Computed values

Compound, Space group, Case, Theory, Remark, Static k value, observed
wurtzite BeO, P63mc, +4.5% shear strain between [1-100] and [11-20], PBEsol+D3(BJ), -, 7, "unstrained BeO (wurtzite, P63mc): static permittivity 6.5 (293 K, at 1 MHz)"
CaLu₂SnO₆, "R3, no. 146", -, DFT (r2SCAN), -, 12, -
CaIn2O4, Cmcm, -, DFT (r2SCAN), -, 18, -
PoAlGaS₄, "I-4, no. 82", -, DFT (r2SCAN), -, 12, -
cubic BP, -, uniaxial [110] strain of +1%, DFT-PBEsol, -, 9, "unstrained BP (cubic, F-43m): static permittivity 11 (298 K)"
ordered Cs₀.₄Na₀.₆H, "C2/m, no. 12", -, DFT (r2SCAN), -, 12, -
Rh2O3(II)-type Ga₂O₃, -, -1% biaxial strain parallel to (100), DFT (r2SCAN), -, 16, "unstrained Ga2O3 (β, monoclinic, C2/m): static permittivity 10"
ordered Ga₀.₅Al₀.₅P₀.₂₅As₀.₇₅, "Fmm2, no. 42", +0.75% biaxial strain parallel to (001), DFT (r2SCAN), -, 12, -
AgBC₄N₄, "P-43m, no. 215", uniaxial [001] strain of -1%, DFT (r2SCAN), -, 3, -
Na2MgCl4, Cmmm, -, DFT-PBEsol, -, 5, -
GeS₂, "Fdd2, no. 43", -, DFT (r2SCAN), -, 6, -
CsYW₂O₈, "P-3m1, no. 164", -, DFT (r2SCAN), -, 6, -
Mg2CdZnSe4, R3m, -, DFT-PBEsol, doubtful, 9, -
ordered Sc₀.₅In₀.₂₅Al₀.₂₅N, "Pm, no. 6", "[010] axis strained by +2%, remaining dimensions unchanged", DFT-PBEsol, -, 14, -
chalcopyrite ZnSiP2, I-42d, at 10 GPa, DFT-PBEsol, doubtful, 12, ZnSiP2 (I-42d) at ambient pressure: static permittivity 11.2
Pb₂HfSnO₆, "R3, no. 146", -, DFT-PBEsol, -, 14, -
Ga₅P₃Se₃, "Pmm2, no. 25", -, DFT-PBEsol, doubtful, 12, -
Ba₂Cu₃AgO₄, "C2/m, no. 12", uniaxial [010] strain of +1%, DFT (r2SCAN), -, 16, -
CaMgIn₄O₈, "Pm, no. 6", -, DFT-PBEsol, -, 15, -
Ba₂TlTaO₆, "Fm-3m, no. 225", -, DFT-PBEsol, -, 58, -
LiLuC₂O₆, "R-3, no. 148", uniaxial [0001] strain of +2.4%, DFT-PBEsol, -, 13, -
NaCaP, "F-43m, no. 216", -, DFT-PBEsol, -, 10, -
YAgTeSe, Cmm2, -, DFT (r2SCAN), doubtful, 18, -
ordered Mg₀.₆Zn₀.₄Se, "I-4m2, no. 119", -, DFT (r2SCAN), -, 8, -